Calculated properties

Calculations on gaseous SnCl3(acac)⁻ (doublet, anion of: (acetylacetonato)trichlorotin) with ωB97X-D3(BJ) yield a smallest Cl–Sn–O bond angle of 83 °, a widest Cl–Sn–O angle of 169 ° and a ∠O–Sn–O of 81 °.